* PbRuTeO6 [P312, no. 149], at 5 GPa: vdW-DF2 largest spin moment on one atom 1.410 μB
* GaAlSb2 [C2/m]: HLE16 mean electron mass 0.06 electron masses
* InGa6As7 [R3m, no. 160]: PBEsol energy of formation -0.28 eV per atom
* Sr2IrBiO6 [P-1, no. 2]: HSE06 (remark: not the ground state) net moment 0.20 μB per atom